DFT results

[PBEsol] As1 C1 Ti2 (R-3m) (remark: doubtful): intraband plasma frequency ω_p (E ∥ c) = 3.216 eV, out-of-plane (c-axis) ρλ product = 15.30 10⁻¹⁶ Ω m²
[r2SCAN+D3(BJ)] copper metasilicate (Pmma), under biaxial strain of -0.5% in the (001) plane (remark: not the ground state; without LO-TO splitting): top zone-centre optical mode = 1093 cm^-1
[r2SCAN] Al1 H1 O3 Sr2 (I4mm): ΔE_f = -2.7 eV per atom
[PET-OMAD-S (machine-learned potential)] ordered Al0.5Ga0.5As0.5Sb0.5 (Cc): ΔE_f = -0.2 eV per atom
[HSE06] Ti2AlC (R-3m): ΔE_f = -0.8 eV per atom
[r2SCAN] C3 Si2 W1 (Imm2), +1.5% uniaxial deformation along [001]: V/N = 11 Å³ per atom
[r2SCAN] Ag1 Cr4 Ni1 Te8 (F-43m) (remark: doubtful): ΔE_f = -0.4 eV per atom
[r2SCAN] inverse perovskite Sr3SnO, -1.6% uniaxial deformation along [001]: E(ε) − E(0) = 1.853 meV per atom, axial stress under uniaxial loading (tensile positive) = -1.414 GPa
[PBEsol] As1 B3 N2 (I-4m2): wavenumber of the lowest-lying optical phonon at the Brillouin zone centre (negative if imaginary) = 254.7 cm^-1, directionally averaged lattice thermal conductivity κ_L at 300 K = 114.7 W m-1 K-1, κ_L perpendicular to c at 300 K = 137.4 W m-1 K-1, κ_l,avg (300 K, no isotope scattering) = 119.3 W m-1 K-1
[PET-OMAD-S+D3(BJ) (machine-learned potential)] Bi1 Mg1 Na1 (F-43m): ΔE_f = -0.3 eV per atom
[AM05] MnP-type tungsten phosphide (Pnma): near-Fermi-level density of states (DOS, window half-width ≈ 0.2 eV) = 0.391 states/eV per atom
[r2SCAN+rVV10] GeSn8C (R3m): V/N = 30 Å³ per atom